Simulation summary

compound & symmetry & system & theory & result \\
\hline
InTl₄I₅ & Immm & (010) surface, 10.3 Å thick film & hybrid DFT (HSE06) & mean distance to the nearest neighbour 3.461 Å; distance between the film's outermost nuclei 6.984 Å; shortest distance between two atoms 3.415 Å \\
IrRuO₄ & I4₁md & (110) surface, 6.7 Å thick film & DFT (r2SCAN) & mean distance to the nearest neighbour 1.923 Å; distance between the film's outermost nuclei 6.335 Å; shortest distance between two atoms 1.889 Å \\
scheelite-type sodium rhenate(VII) & - & (001) surface, 11.5 Å thick film & DFT (r2SCAN) & mean distance to the nearest neighbour 1.865 Å; distance between the film's outermost nuclei 10.75 Å; shortest distance between two atoms 1.731 Å \\
SnWS₄ & Pmmn & two-dimensional crystal, 4-layer stack & r²SCAN+rVV10 & mean distance to the nearest neighbour 2.444 Å; height between the outermost atoms 21.04 Å; mean spacing of the layers 5.979 Å \\
Ni₃PtCo & R3m & (112̄0) surface, 5.1 Å thick film & DFT-PBEsol & mean distance to the nearest neighbour 2.372 Å; distance between the film's outermost nuclei 4.100 Å; shortest distance between two atoms 2.299 Å \\
CrW₈ & I4/mmm & (110) surface, 13.2 Å thick film & DFT (r2SCAN) & mean distance to the nearest neighbour 2.654 Å; distance between the film's outermost nuclei 10.94 Å; shortest distance between two atoms 2.595 Å \\
In₄ZnCa₅ & - & thin (110)-oriented layer, ca. 8 Å thick, outermost indium exchanged for aluminum & DFT-PBEsol & mean distance to the nearest neighbour 3.152 Å; height between the outermost atoms 5.599 Å; distance from a replaced site to the nearest atom of the rest of the film 3.085 Å \\
Sc2Au2Zn3 & - & (100) film, about 9 Å thick (on the ordered crystal's own axes), with Pt for the outermost Au & DFT-PBEsol & mean distance to the nearest neighbour 2.549 Å; height between the outermost atoms 6.567 Å; distance from a replaced site to the nearest atom of the rest of the film 2.520 Å \\